First-principles data

crystal; case; method; remark; result
Ru(Me-amd)2(CO)2 adsorbed on Ru(0001) precovered with 12.6 Si per nm²; 1.59 nm² cell, Me-amd: N,N'-dimethylacetamidinate; r2SCAN+rVV10//rev-vdW-DF2; "the same calculation in rev-vdW-DF2 missed its lab check on clean surfaces; the surface itself rearranges; an adsorbed state may be short-lived; the layer has a lower arrangement that the search missed; the search may have missed a lower arrangement of the layer"; adsorption energy (negative if bound) -1.01 eV
the reaction MoO2Br2* → MoO2Br* + Br* on Si-terminated tetragonal MoSi2(112); -; rev-vdW-DF2; -; "Mo-Br distance in the transition state (breaking bond) 3.33 Å; magnitude of the transition state's imaginary frequency (rigid slab) 42 cm-1; net Bader charge on the adsorbate in the transition state -2.69 e; zero-point correction to the forward barrier -0.02 eV"
gas-phase reaction MoF3Cl⁻ → MoF3⁻ + Cl; -; ωB97M-V//ωB97X-D3(BJ); "not checked against measurements; a ground state's spin is unsure"; dissociation energy at 0 K 4.58 eV
HNEtMe adsorbed on Si(100)-(2×1), with one Cl on each dimer atom; coverage 0.85 per nm², intact; r2SCAN+rVV10; not checked against measurements; adsorption energy (negative if bound) -0.31 eV
SiMe3Cl adsorbed on bare Ge(100), with buckled dimers (p(2×2)); molecular adsorption, coverage 0.78 nm⁻²; ωB97M-V//r2SCAN+rVV10; the same calculation in r2SCAN+rVV10 missed its lab check; adsorption energy (negative if bound) -0.74 eV
neutral loss of OH on electron ionization of gaseous GaCl2(OH) (products: GaCl2⁺ + OH + 2 e⁻); -; CCSD(T)//ωB97X-D3(BJ); not checked against measurements; thermochemical threshold energy at 0 K 12.47 eV
tetragonal Hf0.5Zr0.5O2 (P42/nmc) whose O sites are 3.12% vacant, uncompensated; coherent with the (001) plane of the polar phase at 0% biaxial strain, in its own most stable orientation, one SQS supercell (Hf16Zr16O62); GGA-PBEsol; not checked against measurements; mean optical permittivity 5.84
wurtzite AlN with Ga on 8.33% of the cation sites and Y on 8.33% of the cation sites; stress-free, one quasi-random Al40Ga4Y4N48 cell, single domain; HSE; not checked against measurements; "piezoelectric constant e33 1.59 C/m²; piezoelectric constant e31 -0.61 C/m²; piezoelectric constant e15 -0.37 C/m²; piezoelectric constant e31,f of a clamped film -1.15 C/m²"